[GGA-PBE] SbAs3N4, two-dimensional structure (remark: doubtful): EA = 3.1 eV
[GGA-PBE] GeSi2 (space group Imm2), (010) surface, 5.9 Å layer with hydrogen surface passivation: EA = 3.4 eV
[HSE] alpha-GeTe (space group R3m), (11-20) surface, 8.4 Å film: EA = 3.9 eV [experimental value: GeTe (R3m): electron affinity = 4.2 eV (2e+20 carriers per cm³, from Al-Al2O3-GeTe junction, tunnelling)]
[LAK] trimagnesium diphosphide (space group P-3m1), (11-20) surface, 10.3 Å thick film: EA = 3.1 eV
[PBE+D3(BJ)] aluminium arsenide, film with its surfaces parallel to the (10-10) planes, approx. thickness 14 Å, Sb instead of the outermost As: EA = 3.8 eV
[LDA] Sn2SiGe3 (space group P3m1), (11-20) surface, 8.4 Å layer with hydrogen surface passivation: EA = 3.4 eV
[r²SCAN] Ba2Li2CS (space group P-6m2), (11-20) surface, 6.2 Å film: EA = 2.0 eV
[HSEsol] Al3NPAs (space group P3m1), (11-20) surface, 3.7 Å thick film: EA = 3.6 eV
[HSE] α-germanium, (001) surface, 14.4 Å layer with hydrogen surface passivation: EA = 3.5 eV
[PBE+D3] KHgAs (space group P63/mmc), (11-20) surface, 6.8 Å thick film: EA = 3.7 eV
[rSCAN] GeSiO4 (space group Cmmm), (100) surface, 6.1 Å thick film: EA = 5.0 eV
[r²SCAN] ScInN2 (space group P3m1), (11-20) surface, 3.6 Å thick film: EA = 2.8 eV
[GGA-PBE] In3AlGa2N6 (space group P31m), (10-10) surface, 5.1 Å thick film: EA = 4.6 eV
[r²SCAN] GaAl4P4As (space group R3m), (11-20) surface, 7.8 Å film: EA = 4.2 eV
[GGA-PBE] YScInN3 (space group Imm2), (010) surface, 4.7 Å film: EA = 2.5 eV
[r²SCAN] InAl2N3 (space group P3m1), (11-20) surface, 6.5 Å thick film: EA = 3.9 eV
[LDA] KCaCO3F (space group P-6m2), (11-20) surface, 5.2 Å thick film: EA = 2.0 eV
[HSE06@PBE] SnSi2Ge3 (space group Imm2), (010) surface, 6.0 Å layer with hydrogen surface passivation: EA = 2.9 eV
[HSE] In2AlPSb2 (space group Cm), (010) surface, 8.8 Å thick film: EA = 3.7 eV
[PBE+D2] wurtzite lithium iodide, (10-10) surface, 4.0 Å thick film: EA = 1.9 eV [experimental value: LiI (Fm-3m): electron affinity = 1.4 eV]
[HSE06@PBE] PbSb2O6 (space group P-31m), (11-20) surface, 5.4 Å film: EA = 4.1 eV
[PBE+D3(BJ)] BiSbS3 (space group Cm), two-dimensional structure, 1-layer: EA = 4.9 eV
[HSE] ScAgP2S6 (space group P-31c), sheet, 1 layer: EA = 3.7 eV
[r2SCAN+D3(BJ)] NbS2Br2 (space group P-1), two-dimensional structure, 1-layer: EA = 4.0 eV
[GGA-PBEsol] corundum-type diindium trioxide (space group R-3c), (0001) surface, 4.9 Å thick film: EA = 4.4 eV [experimental value: In2O3 (Ia-3): electron affinity = 4.5 eV]
[WC] Cd2PCl (space group R3m), (11-20) surface, 10.8 Å thick film: EA = 4.1 eV
[GGA-PBEsol] Na2ClF (space group P4/mmm), (110) surface, 10.6 Å film: EA = 1.4 eV
[r²SCAN] Mo4S6TeSe, two-dimensional structure (remark: doubtful): EA = 4.4 eV
[r²SCAN] Si2GeSn (space group P3m1), (11-20) surface, 8.1 Å layer with hydrogen surface passivation: EA = 3.3 eV
[GGA-PBEsol] PbCdSe2 (space group Pmn21), (100) surface, 4.0 Å thick film: EA = 4.2 eV
[HSE06@PBE] ZrSiC2 (space group P63mc), (10-10) surface, 8.5 Å thick film: EA = 2.7 eV
[HSEsol] germanium(II) selenide, two-dimensional structure: EA = 3.2 eV